Calculated properties

| crystal | system | theory | remark | E_seg,FS (interstitial site in bulk IrAl, solute on the IrAl fracture surface, negative if favourable) [eV] |
|---|---|---|---|---|
| nitrogen interstitial at the coincident-site interface joining IrAl(110) to the Ta-terminated WC-type TaN(0001) face | one solute atom per 1.14 nm², matched at 9:16 surface cells, rotated by 5.9°, TaN strained by -0.4% and -4.2% | r2SCAN meta-GGA | not checked against measurements; an idealized interface, with no sites tried inside the TaN; the host has moments that may be an artifact; the conductor would break within itself first | -3.10 |